Calculated properties

We ran LAK on r2SCAN geometries on an In atom (bonded to 5 O at 2.11 to 2.18 Å) in amorphous InGaZnO4 of low density (5.24 g/cm³) (defect-free, quenched sample 8) (remark: such values missed their lab check, which had only other elements; a learned potential made the glass) and found that its indium-115 quadrupolar coupling C_Q is 248 MHz.
We ran LAK on r2SCAN geometries on an In atom (bonded to 5 O; 3.88 Å from the defect) at an O vacancy (charge +2; the missing O was bonded to 2 In and 1 Ga; nearest metals Ga at 1.9 Å, In at 2.2 Å, In at 2.2 Å, In at 3.4 Å and In at 3.8 Å) in a-In–Ga–Zn–O with cation ratio In:Ga:Zn = 3:1:1 (remark: such values missed their lab check, which had only other elements; a learned potential made the glass; includes a lasting rearrangement of the glass) and found that its indium-115 quadrupolar coupling C_Q is 227 MHz.
We ran r2SCAN on an In atom (bonded to 5 O; 3.99 Å from the defect) at an O vacancy (charge +2; the missing O was bonded to 3 In; nearest metals In at 2.2 Å, In at 2.9 Å, In at 3.0 Å, Zn at 3.1 Å and Ga at 3.6 Å) in a-In–Ga–Zn–O with cation ratio In:Ga:Zn = 2:1:2 (remark: such values missed their lab check, which had only other elements; a learned potential made the glass) and found that its indium-115 quadrupolar coupling C_Q is -333 MHz and its asymmetry parameter of the nuclear quadrupole interaction is 0.43.
We ran r2SCAN on an In atom (with a share of the trapped electrons; neighbours O at 2.09, 2.22, 2.28 and 2.34 Å; nearest metal In at 2.88 Å; 2.95 Å from the defect) at interstitial H (charge -1; as a hydroxyl; nearest metals Zn at 2.3 Å, Zn at 2.3 Å, Zn at 2.4 Å, Zn at 2.5 Å and Zn at 2.7 Å) in amorphous In-Zn oxide (In:Zn = 1:3) (remark: such values missed their lab check, which had only other elements; a learned potential made the glass; it may ionize in a larger cell; metals trap two of the electrons, and in HSE06 such forms are almost never as stable as charge +1; includes a lasting rearrangement of the glass) and found that its indium-115 quadrupolar coupling C_Q is -306 MHz and its asymmetry parameter of the nuclear quadrupole interaction is 0.51.